{"formula": "tetragonal YMn₂B₂", "sg": "No. 139", "case": "substitutional gallium on the boron site, on 1 of 10 sublattice sites", "xc": "r2SCAN", "lattice parameter a [Å]": 3.639, "unit-cell parameter c [Å]": 10.04, "mean distance between the dopant and its 4 nearest neighbours [Å]": 2.390, "lattice volume change on a per-atom basis [%]": 3.566}
{"formula": "fct FePt", "case": "substitutional copper on the iron site, on 1 of 16 sublattice sites", "xc": "PBEsol", "lattice parameter a [Å]": 2.696, "unit-cell parameter c [Å]": 3.697, "mean distance between the dopant and its 12 nearest neighbours [Å]": 2.679, "lattice volume change on a per-atom basis [%]": 0.015}
{"formula": "tetragonal ordered Sr₄As₀.₅P₂.₅", "sg": "No. 82", "xc": "r2SCAN", "lattice parameter a [Å]": 9.304, "unit-cell parameter c [Å]": 9.278}
{"formula": "Mn5Si3-type Zr₅Si₃", "xc": "r2SCAN", "lattice parameter a [Å]": 8.000, "unit-cell parameter c [Å]": 5.565, "measured": "a = 7.903, c = 5.581 Å"}